{"formula": "CdPbSeTe", "sg": "P3m1", "xc": "RPBE", "hole mass (harmonic mean over directions) [m_e]": 0.576}
{"formula": "In1 O3 Y1", "sg": "R32", "xc": "r2SCAN+D3(BJ)", "remark": "doubtful", "hole mass (harmonic mean over directions) [m_e]": 1.621}
{"formula": "ordered Ge₀.₅Si₀.₅O₂", "sg": "Cc", "case": "under biaxial strain of +2% in the (100) plane, other dimensions fixed", "xc": "r2SCAN meta-GGA", "remark": "doubtful", "hole mass (harmonic mean over directions) [m_e]": 7.610}
{"formula": "Cd1 O3 Sn1", "sg": "Cm", "case": "(100)-plane biaxial strain: +1%", "xc": "DFT (PBE)", "remark": "doubtful", "hole mass (harmonic mean over directions) [m_e]": 0.315}
{"formula": "O3 Ti1 Zn1", "sg": "Imma", "xc": "DFT (PBEsol)", "hole mass (harmonic mean over directions) [m_e]": 1.204}
{"formula": "K1 La2 O6 Ta1", "sg": "P4mm", "xc": "DFT (PBE)", "remark": "doubtful", "hole mass (harmonic mean over directions) [m_e]": 2.981}
{"formula": "ordered Sn₀.₅Ge₀.₅N", "sg": "Ima2", "case": "(010)-plane biaxial strain: +1.5%", "xc": "DFT (PBEsol)", "hole mass (harmonic mean over directions) [m_e]": 0.654}
{"formula": "ordered ScSbS₁.₅TeSe₀.₅", "case": "sheet", "xc": "AM05", "hole mass (harmonic mean over directions) [m_e]": 0.185}
{"formula": "Cd2HgSeTe2", "sg": "P3m1", "xc": "revPBE+D3(BJ)", "remark": "doubtful: the gap is so narrow that the bands may be inverted", "hole mass (harmonic mean over directions) [m_e]": 0.077}
{"formula": "K2Si2O5", "sg": "I41/a", "case": "+1% biaxial strain in the (110) plane", "xc": "DFT (PBEsol)", "remark": "doubtful", "hole mass (harmonic mean over directions) [m_e]": 5.450}
{"formula": "Au1 H1 O1", "sg": "Aem2", "case": "(100)-plane biaxial strain: -0.8%", "xc": "PBE+D3", "remark": "doubtful: the gap is so narrow that the bands may be inverted", "hole mass (harmonic mean over directions) [m_e]": 0.448}
{"formula": "Ge2 Sb1 Sc1 Te5", "sg": "P3m1", "xc": "rev-vdW-DF2", "hole mass (harmonic mean over directions) [m_e]": 0.123}
{"formula": "rutile TiO2", "sg": "P42/mnm", "case": "-1.6% uniaxial strain along [001]", "xc": "GFN1-xTB (tight binding)", "hole mass (harmonic mean over directions) [m_e]": 0.890, "energy relative to the unstrained cell [meV/atom]": 1.990, "uniaxial stress, positive in tension [GPa]": -4.331, "lab value": "unstrained TiO2 (anatase, I41/amd): hole mass = 0.8 m_e (298 K)"}
{"formula": "Pb2TlNbO6", "sg": "Amm2", "xc": "DFT (PBE)", "remark": "doubtful", "hole mass (harmonic mean over directions) [m_e]": 1.027}
{"formula": "Cd1 Cl2", "sg": "P4₂/mnm", "xc": "DFT (PBE)", "hole mass (harmonic mean over directions) [m_e]": 1.877}
{"formula": "ordered Sr₀.₅Ca₀.₅Mo₀.₅W₀.₅O₄", "sg": "I4̄", "case": "under biaxial strain of +3% in the (001) plane, other dimensions fixed", "xc": "DFT (PBE)", "remark": "doubtful", "hole mass (harmonic mean over directions) [m_e]": 2.916}
{"formula": "ordered Sn₀.₅Ge₀.₂₅Si₀.₂₅O₂", "sg": "Cmm2", "xc": "DFT (PBE)", "hole mass (harmonic mean over directions) [m_e]": 1.558}
{"formula": "ordered GeS₀.₂₅Se₀.₂₅Te₀.₅", "sg": "Pm", "xc": "rev-vdW-DF2", "hole mass (harmonic mean over directions) [m_e]": 0.138}
{"formula": "Ba1 O6 Pb1 Zr2", "sg": "P4/mmm", "case": "uniaxially strained by -3% along [110]", "xc": "DFT-LDA", "remark": "doubtful", "hole mass (harmonic mean over directions) [m_e]": 1.450, "energy relative to the unstrained cell [meV/atom]": 9.409}
{"formula": "SrCaTi2O6", "sg": "I-42m", "case": "-1.2% biaxial strain in the (001) plane", "xc": "BLYP", "remark": "doubtful", "hole mass (harmonic mean over directions) [m_e]": 1.273}
{"formula": "GaAl6PAs6", "sg": "Imm2", "case": "+4.5% shear strain between [010] and [100]", "xc": "DFT (PBEsol)", "hole mass (harmonic mean over directions) [m_e]": 0.222, "energy relative to the unstrained cell [meV/atom]": 4.052, "shear stress [GPa]": 1.252}
{"formula": "Li8 O1 Se3", "sg": "Pm3̄m", "xc": "r2SCAN meta-GGA", "remark": "doubtful", "hole mass (harmonic mean over directions) [m_e]": 0.897}
{"formula": "Pb1 S2 Zn1", "sg": "R3m", "xc": "DFT (PBE)", "hole mass (harmonic mean over directions) [m_e]": 0.648}
{"formula": "Bi1 Li1 O6 Ti2", "sg": "Pmm2", "xc": "DFT (PBE)", "remark": "doubtful", "hole mass (harmonic mean over directions) [m_e]": 1.739}